Within rev-vdW-DF2, Au₄Sn₃ (space group I4̄3d, cubic) is found to have a density of states within about 0.4 eV of the Fermi energy of 0.362 states/eV per atom.

Within TPSS, a neutral silver-on-gold antisite defect in Au₂Ag₇InSn₂ (space group Amm2, orthorhombic) (36-atom cell) is found to have a density of states within about 0.4 eV of the Fermi energy of 0.308 states/eV per atom.

A (100) slab of ScNb₂Si₂ (space group P4/mbm, tetragonal) (6.9 Å film) was studied in HSE06, where its work function φ equals 3.84 eV.

A (100) slab of Zn₄STe₃ (space group I4̄2m, tetragonal) (14.7 Å film) was studied in PBEsol, where its surface energy equals 0.71 J m-2.